First-principles data

When the (0 1 1) surface plane of orthorhombic Ba2ScGaO5 [Imma, no. 74] (top layer half a layer of Sc, then O) is calculated with DFT (r2SCAN), the depth of empty surface states below the conduction band minimum is 1.00 eV and the half the trace of the surface stress tensor (tensile positive) is 0.0 N/m.

When the (10-14) surface plane of rhombohedral RbTbS2 [R-3m, no. 166] (top layer S, then RbTb, from the bulk band edges) is calculated with r2SCAN+rVV10 (remark: 4f levels left out), the E_vac − E_VBM is 4.91 eV.

We ran r2SCAN+U+rVV10 on the (0 1 1) surface plane of triclinic CoSeO4·5H2O [P-1, no. 2] (top layer O (out of OH2), then 2 H (out of OH2) and H) and found that its sphere-integrated magnetic moment of the topmost cobalt atoms is 2.62 μB.

We ran DFT (r2SCAN) on α-Ca3N2 and found that its mean atomic volume is 18.5 Å³/atom.

We ran r2SCAN+rVV10 with HSE06 band edges on the point defect O_Bi in cubic La3Au3Bi4 [I-43d, no. 220] and found that its E_ZPL (electron capture, initial charge 0) is 0.50 eV, its Franck-Condon shift d_FC for capture of an electron by a center of charge 0 is 0.08 eV, its peak emission energy E_em for electron capture at charge 0 (if radiative) is 0.43 eV and its 300 K emission peak width (FWHM) for capture of a CBM electron by the 0 charge state is 0.15 eV.

When Zn on In's site next to a vacancy of In in bixbyite In2O3 [Ia-3] is calculated with DFT (r2SCAN) (remark: the host may rearrange around Zn_In–v_In(+1); the host may rearrange around v_In(+1)), the binding energy (Zn_In^0 + V_In^+ ⇌ (Zn_In-V_In)^+, energy cost of separating the pair) is 0.87 eV.

We ran hybrid DFT (HSE06) on the point defect V_Te in monoclinic Mg2Te2O7 [Cm, no. 8] and found that its (+/-) transition level above the valence band is 2.06 eV, its (+/-) transition level below the conduction band is 2.43 eV, its (-/2-) double acceptor level above the valence band is 2.65 eV and its (-/2-) double acceptor level below the conduction band is 1.84 eV.

When the (0 0 1) surface plane of tetragonal BaMn2P2 [I4/mmm, no. 139] (top layer half a layer of Ba, then P, from the bulk band edges) is calculated with DFT (r2SCAN) (remark: The ionisation energy lies outside the usual range, so it may be wrong), the electron affinity (EA) is 0.67 eV.

When the (1 1 -1) surface plane of monoclinic NaVSi2O6 [C2/c, no. 15] (top layer NaO, then Si, from the bulk band edges) is calculated with r2SCAN+U, the electron affinity (EA) is 3.85 eV.

We ran DFT (r2SCAN) on B on Si's site next to N on O's site in Si2N2O [Cmc21] and found that its (2+/+) double donor level above the valence band is -0.27 eV, its (+/0) donor level above the valence band is 0.03 eV, its acceptor ionization energy (0/-) is 1.27 eV and its (-/2-) double acceptor level above the valence band is 3.05 eV.

We ran DFT (r2SCAN) on the (1 0 -1) surface plane of monoclinic RbSO2F [P2_1/m, no. 11] (top layer S, then 2 O) and found that its displacement of surface sulfur atoms away from the middle of the slab is 0.00 Å.

When the point defect N_O in alpha-Mg2V2O7 (4e Wyckoff site, (x, y, z) = (0.17, 0.13, 0.96)) is calculated with r2SCAN with HSE06 band edges (remark: further charges may be stable), the 300 K emission peak width (FWHM) for capture of a CBM electron by the 0 charge state is 0.64 eV.

When the (10-11) surface plane of rhombohedral BaPt3 [R-3m, no. 166] (top layer Pt, then Ba and, on the other side, top layer Pt, then Pt and Ba) is calculated with DFT (r2SCAN), the mean surface energy γ is 1.42 J m⁻² and the average of the principal surface stresses (mean of both faces, tension positive) is 1.1 N/m.

When a self-trapped hole polaron in stillwellite-type BaBPO5 is calculated with DFT (r2SCAN), the trapping energy is 0.75 eV, the height of the level above the top of the valence band is 2.08 eV and the lattice deformation energy is 1.33 eV.

When the (10-10) surface plane of majindeite (Mg2Mo3O8) (top layer 2 O, then Mg2O2) is calculated with r2SCAN+U, the displacement of surface oxygen atoms away from the middle of the slab is -0.02 Å.

When the point defect V_S in monoclinic Ag2HgGeS4 [Pc, no. 7] (2a (0.37, 0.33, 0.27), allowed μ_i giving the lowest defect ΔH_f) is calculated with r2SCAN with HSE06 band edges, the formation energy in the +2 charge state with the Fermi level at the valence band maximum is -0.11 eV.

When the (0 0 1) surface plane of tetragonal CuAgZn2 [P4/mmm, no. 123] (top layer Ag, then Zn) is calculated with DFT (r2SCAN), the vacuum work function is 4.26 eV.

We ran r2SCAN+rVV10 with HSE06 band edges on the point defect H_i in orthorhombic LiNb6Cl19 [Pmma, no. 51] and found that its luminescence band width at 300 K for capture of a hole by the defect with charge 0 is 0.22 eV.

We ran DFT (r2SCAN) on Al migration by the interstitial mechanism in BN [F-43m] (zinc-blende, charge +1) (remark: At the highest saddle the closed shell isn't the lowest electronic state) and found that its migration barrier in all three dimensions is 4.08 eV.

When the (1 1 0) surface plane of tetragonal AgZn2InTe4 [I-42m, no. 121] (top layer AgInTe2, then Zn2Te2, from the bulk band edges) is calculated with r2SCAN+rVV10, the E_vac − E_VBM is 5.18 eV.

We ran DFT (r2SCAN) on the (1 1 0) surface plane of NaCl-type PrO (top layer half a layer of PrO, then PrO) and found that its surface energy is 1.23 J m⁻².

When interstitial O in PbUO4 [Pbcm] is calculated with r2SCAN with HSE06 band edges (remark: further charges may be stable), the zero-phonon line (ZPL) for hole capture at q = -1 is 1.80 eV and the Franck–Condon shift for hole capture at charge -1 is 1.70 eV.

When diffusion of interstitial Ca in ordered zinc-blende SiGe (2+ charge state) is calculated with hybrid DFT (HSE06), the migration barrier in all three dimensions is 1.57 eV.

We ran r2SCAN+rVV10 with HSE06 band edges on the point defect Cl_S in tetragonal RbNaS [P4/nmm, no. 129] (remark: further charges may be stable) and found that its (+/0) donor level above the valence band is 3.39 eV and its donor ionization energy (+/0) is 0.08 eV.

When the point defect V_Ge in monoclinic Mg2Ge3O8 [C2/m, no. 12] (Wyckoff position 2a (0, 0, 0)) is calculated with r2SCAN with HSE06 band edges, the E_ZPL (electron capture, initial charge -3) is 1.45 eV, the Franck-Condon shift d_FC for capture of an electron by a center of charge -3 is 1.25 eV, the mean phonon energy ħω for electron capture at q = -3 is 60 meV, the Huang–Rhys factor S (lower bound, electron capture, q = -3) is 20.7 and the classical NMP barrier (e⁻ capture, initial charge state -3) is 0.01 eV.

We ran DFT (r2SCAN) on the (0001) surface of Fe6Ga2B [P-62m] (ending in Fe3Ga2 over Fe3B) and found that its vacuum work function is 4.20 eV.

When the (0 1 0) surface plane of C49 ZrSi2 (top layer Si, then Zr) is calculated with DFT (r2SCAN), the displacement of surface silicon atoms away from the middle of the slab is -0.28 Å.

When a self-localized electron in wurtzite-stannite Cu2HgGeS4 is calculated with DFT (r2SCAN) (remark: no self-trapped carrier was found), the trapping energy is 0.00 eV.

We ran r2SCAN+rVV10 on the (1 5 2) surface plane of orthorhombic CdZn4Te4Se [Imm2, no. 44] (top layer CdSe, then Zn4Te4, from the bulk band edges) and found that its electron affinity (EA) is 3.89 eV.

We ran hybrid DFT (HSE06) on the H_i–F_O center in monoclinic HfO2 and found that its net spin moment at charge +2 is 0 μB, its net spin moment at charge 0 is 0 μB and its net spin moment at charge -2 is 0 μB.

When the neutral point defect V_Ca in monoclinic Ca3MoO6 [P2_1/c, no. 14] (4e site (0.23, 0.06, 0.74), under Ca-rich conditions) is calculated with DFT (r2SCAN), the formation energy E_f is 8.48 eV.

When orthorhombic KSc2F7 [Cmmm, no. 65] is calculated with DFT (r2SCAN), the energy above the ground-state hull is 0.0 meV per atom, the E_coh is 5.57 eV per atom and the theoretical density is 3.11 g/cc.